DFT results

## C$_{16}$H$_{14}$K$_{2}$N$_{6}$O$_{5}$ (C2, #5)
r2SCAN+rVV10 results
2p-projected electron count per N site in the occupied bands: 3.1
centroid of the occupied N 2p PDOS (E$_{VBM}$ = 0): -4.31 eV
1s-projected electron count per H site in the occupied bands: 0.6
centroid of the occupied H 1s PDOS (E$_{VBM}$ = 0): -5.74 eV

## ScPdCuSi2 (I-4m2)
DFT (r2SCAN) results
3d-projected electron count per Sc site in the occupied bands: 1.9
occupied Sc 3d band center relative to the Fermi level: -2.05 eV
4d-projected electron count per Pd site in the occupied bands: 9.3
occupied Pd 4d band center relative to the Fermi level: -4.26 eV
3d-projected electron count per Cu site in the occupied bands: 9.7
occupied Cu 3d band center relative to the Fermi level: -3.64 eV

## ZrAg$_{3}$ (Pmmn, #59)
DFT (r2SCAN) results
4d-projected electron count per Zr site in the occupied bands: 3.2
occupied Zr 4d band center relative to the Fermi level: -2.15 eV
4d-projected electron count per Ag site in the occupied bands: 9.7
occupied Ag 4d band center relative to the Fermi level: -5.22 eV

## KTlCu$_{2}$F$_{6}$ (I422, #97)
r2SCAN+U results
3p-projected electron count per K site in the occupied bands: 6.0
centroid of the occupied K 3p PDOS (E$_{VBM}$ = 0): -11.43 eV
6s-projected electron count per Tl site in the occupied bands: 1.9
centroid of the occupied Tl 6s PDOS (E$_{VBM}$ = 0): -1.93 eV
6p-projected electron count per Tl site in the occupied bands: 0.4
centroid of the occupied Tl 6p PDOS (E$_{VBM}$ = 0): -3.56 eV

## Ni$_{3}$Ru$_{2}$Pt$_{4}$ (C2/m, #12)
DFT (r2SCAN) results
3d-projected electron count per Ni site in the occupied bands: 8.8
occupied Ni 3d band center relative to the Fermi level: -1.90 eV
4d-projected electron count per Ru site in the occupied bands: 7.2
occupied Ru 4d band center relative to the Fermi level: -2.91 eV
5d-projected electron count per Pt site in the occupied bands: 8.9
occupied Pt 5d band center relative to the Fermi level: -4.04 eV

## BaCaZnIn (F$\bar{4}$3m, #216)
DFT (r2SCAN) results
5p-projected electron count per Ba site in the occupied bands: 6.0
occupied Ba 5p band center relative to the Fermi level: -13.57 eV
3d-projected electron count per Zn site in the occupied bands: 10
occupied Zn 3d band center relative to the Fermi level: -7.14 eV
5s-projected electron count per In site in the occupied bands: 1.7
occupied In 5s band center relative to the Fermi level: -4.98 eV

## C8H12BrN3O3S (P21)
r2SCAN+rVV10 results
2p-projected electron count per N site in the occupied bands: 3.4
centroid of the occupied N 2p PDOS (E$_{VBM}$ = 0): -6.12 eV
3p-projected electron count per S site in the occupied bands: 4.0
centroid of the occupied S 3p PDOS (E$_{VBM}$ = 0): -2.17 eV
4p-projected electron count per Br site in the occupied bands: 5.7
centroid of the occupied Br 4p PDOS (E$_{VBM}$ = 0): -0.68 eV

## Mg$_{2}$MnAsO$_{6}$ (P1, #1)
r2SCAN+U results
3d-projected electron count per Mn site in the occupied bands: 4.9
centroid of the occupied Mn 3d PDOS (E$_{VBM}$ = 0): -3.51 eV
4s-projected electron count per As site in the occupied bands: 0.6
centroid of the occupied As 4s PDOS (E$_{VBM}$ = 0): -9.91 eV
4p-projected electron count per As site in the occupied bands: 1.1
centroid of the occupied As 4p PDOS (E$_{VBM}$ = 0): -6.11 eV

## Y$_{3}$Au$_{2}$Ga$_{3}$ (Cmcm, #63)
DFT (r2SCAN) results
4p-projected electron count per Ga site in the occupied bands: 2.6
occupied Ga 4p band center relative to the Fermi level: -2.36 eV

## Ti$_{3}$In$_{2}$Al (P4/mmm, #123)
DFT (r2SCAN) results
3p-projected electron count per Al site in the occupied bands: 2.4
occupied Al 3p band center relative to the Fermi level: -2.89 eV

## Nb$_{4}$Sn$_{2}$C (Pbam, #55)
DFT (r2SCAN) results
4d-projected electron count per Nb site in the occupied bands: 4.2
occupied Nb 4d band center relative to the Fermi level: -2.45 eV
5s-projected electron count per Sn site in the occupied bands: 1.3
occupied Sn 5s band center relative to the Fermi level: -8.24 eV
5p-projected electron count per Sn site in the occupied bands: 2.7
occupied Sn 5p band center relative to the Fermi level: -3.28 eV

## Rh$_{2}$IrGa$_{3}$ (P4/mmm, #123)
DFT (r2SCAN) results
4p-projected electron count per Ga site in the occupied bands: 2.1
occupied Ga 4p band center relative to the Fermi level: -5.24 eV

## Ba$_{5}$Al$_{5}$Sb (P$\bar{6}$m2, #187)
DFT (r2SCAN) results
5p-projected electron count per Ba site in the occupied bands: 6.0
occupied Ba 5p band center relative to the Fermi level: -14.45 eV
3p-projected electron count per Al site in the occupied bands: 2.7
5s-projected electron count per Sb site in the occupied bands: 1.8
occupied Sb 5s band center relative to the Fermi level: -8.93 eV
5p-projected electron count per Sb site in the occupied bands: 4.8

## K$_{2}$Ac$_{2}$NpS$_{6}$ (C2/m, #12)
r2SCAN+rVV10 results
3p-projected electron count per K site in the occupied bands: 6.0
centroid of the occupied K 3p PDOS (E$_{VBM}$ = 0): -13.12 eV
6d-projected electron count per Ac site in the occupied bands: 1.7
5f-projected electron count per Ac site in the occupied bands: 0.5
centroid of the occupied Ac 5f PDOS (E$_{VBM}$ = 0): -2.50 eV
6d-projected electron count per Np site in the occupied bands: 2.3

## CoV$_{3}$(PO$_{4}$)$_{6}$ (P1, #1)
r2SCAN+U results
2p-projected electron count per O site in the occupied bands: 4.9
centroid of the occupied O 2p PDOS (E$_{VBM}$ = 0): -3.08 eV

## Ba$_{4}$SbOTe (Cmcm, #63)
r2SCAN+rVV10 results
5p-projected electron count per Ba site in the occupied bands: 5.9
occupied Ba 5p band center relative to the Fermi level: -14.86 eV
5s-projected electron count per Sb site in the occupied bands: 1.8
occupied Sb 5s band center relative to the Fermi level: -9.28 eV
5p-projected electron count per Sb site in the occupied bands: 4.8
occupied Sb 5p band center relative to the Fermi level: -2.50 eV

## lead dioxide (P2$_{1}$/m, #11)
r2SCAN+rVV10 results
6s-projected electron count per Pb site in the occupied bands: 1.5
centroid of the occupied Pb 6s PDOS (E$_{VBM}$ = 0): -6.07 eV
6p-projected electron count per Pb site in the occupied bands: 1.0
centroid of the occupied Pb 6p PDOS (E$_{VBM}$ = 0): -2.60 eV
2p-projected electron count per O site in the occupied bands: 4.5
centroid of the occupied O 2p PDOS (E$_{VBM}$ = 0): -3.12 eV

## ZrNb$_{6}$Sn$_{6}$ (P6/mmm, #191)
DFT (r2SCAN) results
4d-projected electron count per Zr site in the occupied bands: 3.0
occupied Zr 4d band center relative to the Fermi level: -1.90 eV
4d-projected electron count per Nb site in the occupied bands: 4.3
occupied Nb 4d band center relative to the Fermi level: -2.34 eV
5s-projected electron count per Sn site in the occupied bands: 1.3
occupied Sn 5s band center relative to the Fermi level: -7.96 eV

## YPt$_{2}$Sn$_{2}$ (P4/nmm, #129)
DFT (r2SCAN) results
5p-projected electron count per Sn site in the occupied bands: 2.8
occupied Sn 5p band center relative to the Fermi level: -3.78 eV

## C$_{26}$H$_{30}$I$_{6}$N$_{4}$S$_{2}$ (P$\bar{1}$, #2)
r2SCAN+rVV10 results
3p-projected electron count per S site in the occupied bands: 3.6
centroid of the occupied S 3p PDOS (E$_{VBM}$ = 0): -3.96 eV
5p-projected electron count per I site in the occupied bands: 5.2
centroid of the occupied I 5p PDOS (E$_{VBM}$ = 0): -1.10 eV

## TlGaUBr$_{6}$ (P$\bar{3}$1c, #163)
r2SCAN+U results
6s-projected electron count per Tl site in the occupied bands: 2.0
centroid of the occupied Tl 6s PDOS (E$_{VBM}$ = 0): -4.29 eV
6p-projected electron count per Tl site in the occupied bands: 0.7
4s-projected electron count per Ga site in the occupied bands: 2.0
centroid of the occupied Ga 4s PDOS (E$_{VBM}$ = 0): -3.05 eV
4p-projected electron count per Ga site in the occupied bands: 0.9

## Ca$_{2}$MgAg (Amm2, #38)
DFT (r2SCAN) results
4d-projected electron count per Ag site in the occupied bands: 9.9
occupied Ag 4d band center relative to the Fermi level: -5.02 eV

## Ni$_{6}$Ge$_{2}$B (P$\bar{6}$2m, #189)
DFT (r2SCAN) results
3d-projected electron count per Ni site in the occupied bands: 8.9
occupied Ni 3d band center relative to the Fermi level: -2.01 eV
4s-projected electron count per Ge site in the occupied bands: 1.4
occupied Ge 4s band center relative to the Fermi level: -9.91 eV
4p-projected electron count per Ge site in the occupied bands: 3.1
occupied Ge 4p band center relative to the Fermi level: -4.65 eV

## Sr$_{2}$Ni$_{2}$As$_{2}$N (C2/m, #12)
DFT (r2SCAN) results
2p-projected electron count per N site in the occupied bands: 4.5
occupied N 2p band center relative to the Fermi level: -4.04 eV